First-principles data

H interstitial near the SiO2/GaN(1-100) interface, distance to interface 1 = 4.6 Å, in a-SiO2, CN(O) = 1 at q = +1, CN(Si) = 1 at q = -1
functional: HSE06 hybrid DFT
remark: one site in one model; shallow levels aren't counted; its depth differs with its charge
charge state with the lowest formation energy at every Fermi level in the GaN gap: 1 e

oxygen on the nitrogen site near the Al2SiO5/GaN(0001) interface, in the GaN, 4.1 Å away from interface 1 with Al2SiO5, gallium face (0001)
functional: HSE06 hybrid DFT
remark: one site in one model; shallow levels aren't counted
charge state with the lowest formation energy at every Fermi level in the GaN gap: 1 e